First-principles data

r2SCAN + spin-orbit coupling predicts that Ti2O(PO4)2·H2O in P21 has a valence spin splitting of 0.00 meV, a conduction spin splitting of 16 meV and a conduction spin splitting coefficient α of 0.12 eV Å. r2SCAN + spin-orbit coupling gives monoclinic CsHfS₃ in C2/c, No. 15 a valence spin splitting of 0.00 meV, a valence spin splitting coefficient α of 0.00 eV Å, a conduction spin splitting of 0.00 meV and a conduction spin splitting coefficient α of 0.00 eV Å. r2SCAN + spin-orbit coupling predicts that rhombohedral Rb₃Y₃HfSe₈ in R-3m, No. 166 has a valence spin splitting of 0.00 meV, a valence spin splitting coefficient α of 0.00 eV Å, a conduction spin splitting of 0.00 meV and a conduction spin splitting coefficient α of 0.00 eV Å. r2SCAN + spin-orbit coupling predicts that trigonal Tl₃Cd₂SnF₉ in P-3m1, No. 164 has a valence spin splitting of 0.00 meV, a valence spin splitting coefficient α of 0.00 eV Å, a conduction spin splitting of 0.00 meV and a conduction spin splitting coefficient α of 0.00 eV Å. r2SCAN + spin-orbit coupling predicts that monoclinic NaLaCl₄ in C2/c, No. 15 has a valence spin splitting of 0.00 meV, a valence spin splitting coefficient α of 0.00 eV Å, a conduction spin splitting of 0.00 meV and a conduction spin splitting coefficient α of 0.00 eV Å. r2SCAN + spin-orbit coupling predicts that monoclinic BaTa₂S₆ in C2/m, No. 12 has a valence spin splitting of 0.00 meV, a valence spin splitting coefficient α of 0.00 eV Å, a conduction spin splitting of 0.00 meV and a conduction spin splitting coefficient α of 0.00 eV Å. r2SCAN + spin-orbit coupling gives triclinic C₁₄H₁₆F₃NO₂ in P-1, No. 2 a valence spin splitting of 0.00 meV, a valence spin splitting coefficient α of 0.00 eV Å, a conduction spin splitting of 0.00 meV and a conduction spin splitting coefficient α of 0.00 eV Å. r2SCAN + spin-orbit coupling predicts that trigonal Rb₂HfAs₂S₆ in P-3, No. 147 has a valence spin splitting of 0.00 meV, a valence spin splitting coefficient α of 0.00 eV Å, a conduction spin splitting of 0.00 meV and a conduction spin splitting coefficient α of 0.00 eV Å.